With r2SCAN, we obtain for zirconium nitride (ZrN) (space group Fm-3m, #225) (in uniaxial strain normal to (110), lateral lattice held) (remark: past the first instability in r2SCAN) a lowest phonon frequency at 18% tensile strain (small-supercell wavevectors, translational modes excluded, negative if imaginary) of -1.13 THz and a lowest phonon frequency at 21% tensile strain (small-supercell wavevectors, translational modes excluded, negative if imaginary) of -2.20 THz.
Calculations on titanium disilicide (TiSi2) (space group P6_222, #180) (C40 structure, in shear on (0001) along [01-10], other stresses relaxed) with r2SCAN yield a frequency of the softest zone-centre optical mode under 23.5% shear strain (negative values denote imaginary modes) of 1.25 THz.
Calculations on aluminum nitride (AlN) (space group F-43m, #216) (in tension along [111], other stresses relaxed) with r2SCAN yield a lowest phonon frequency at 12.5% tensile strain (small-supercell wavevectors, translational modes excluded, negative if imaginary) of 6.94 THz.
With r2SCAN, we obtain for gallium antimonide (GaSb) (space group F-43m, #216) (under a constant hydrostatic pressure of 8 GPa, in shear on (111) along [11-2], other stresses relaxed, stress and strain counted from the hydrostatic state) a minimum phonon frequency over q-points commensurate with a small supercell at a shear strain of 17.5% (excluding acoustic modes at Γ, imaginary given as negative) of 1.03 THz.
With r2SCAN, we obtain for nickel monoaluminide (NiAl) (space group Pm-3m, #221) (in tension along [221], other stresses relaxed) (remark: past the first instability in r2SCAN) a lowest phonon frequency at 10% tensile strain (small-supercell wavevectors, translational modes excluded, negative if imaginary) of -0.40 THz, a lowest phonon frequency at 12.5% tensile strain (small-supercell wavevectors, translational modes excluded, negative if imaginary) of -1.90 THz, a lowest phonon frequency at 15% tensile strain (small-supercell wavevectors, translational modes excluded, negative if imaginary) of -2.57 THz and a lowest phonon frequency at 17.5% tensile strain (small-supercell wavevectors, translational modes excluded, negative if imaginary) of -3.04 THz.
With r2SCAN, we obtain for niobium (Nb) (space group Im-3m, #229) (in shear on (112) along [11-1], other stresses relaxed) (remark: the structure may change to another form before the highest stress) a minimum phonon frequency over q-points commensurate with a small supercell at a shear strain of 17.5% (excluding acoustic modes at Γ, imaginary given as negative) of 2.25 THz and a minimum phonon frequency over q-points commensurate with a small supercell at a shear strain of 28% (excluding acoustic modes at Γ, imaginary given as negative) of 1.82 THz.
With r2SCAN, we obtain for InP (space group P63mc) (wurtzite structure, in shear on (10-10) along [-12-10], other stresses relaxed) a minimum phonon frequency over q-points commensurate with a small supercell at a shear strain of 24.5% (excluding acoustic modes at Γ, imaginary given as negative) of 1.16 THz.
With r2SCAN, we obtain for sodium chloride (NaCl) (space group Fm-3m, #225) (in tension along [111], other stresses relaxed) a lowest phonon frequency at 17.5% tensile strain (small-supercell wavevectors, translational modes excluded, negative if imaginary) of 2.08 THz.
With r2SCAN, we obtain for titanium dioxide (TiO2) (space group P4_2/mnm, #136) (rutile-type structure, in shear on (001) along [010], other stresses relaxed) (remark: past the first instability in r2SCAN) a minimum phonon frequency over q-points commensurate with a small supercell at a shear strain of 3.5% (excluding acoustic modes at Γ, imaginary given as negative) of -1.69 THz, a minimum phonon frequency over q-points commensurate with a small supercell at a shear strain of 7% (excluding acoustic modes at Γ, imaginary given as negative) of -3.57 THz, a minimum phonon frequency over q-points commensurate with a small supercell at a shear strain of 14% (excluding acoustic modes at Γ, imaginary given as negative) of -6.01 THz, a minimum phonon frequency over q-points commensurate with a small supercell at a shear strain of 21% (excluding acoustic modes at Γ, imaginary given as negative) of -8.58 THz and a minimum phonon frequency over q-points commensurate with a small supercell at a shear strain of 31.5% (excluding acoustic modes at Γ, imaginary given as negative) of -12.37 THz.
Calculations on RuSi (space group Pm-3m) (in uniaxial strain normal to (110), lateral lattice held) with r2SCAN (remark: past the first instability in r2SCAN) yield a lowest phonon frequency at 9% tensile strain (small-supercell wavevectors, translational modes excluded, negative if imaginary) of -3.18 THz, a lowest phonon frequency at 12% tensile strain (small-supercell wavevectors, translational modes excluded, negative if imaginary) of -4.81 THz and a lowest phonon frequency at 18% tensile strain (small-supercell wavevectors, translational modes excluded, negative if imaginary) of -6.42 THz.
Calculations on platinum cobalt oxide (PtCoO2) (space group R-3m, #166) (delafossite structure, in shear on (0001) along [01-10], other stresses relaxed) with r2SCAN yield a minimum phonon frequency over q-points commensurate with a small supercell at a shear strain of 35% (excluding acoustic modes at Γ, imaginary given as negative) of 1.72 THz.
With r2SCAN, we obtain for aluminum antimonide (AlSb) (space group F-43m, #216) (in shear on (111) along [1-10], other stresses relaxed) a minimum phonon frequency over q-points commensurate with a small supercell at a shear strain of 28% (excluding acoustic modes at Γ, imaginary given as negative) of 0.96 THz.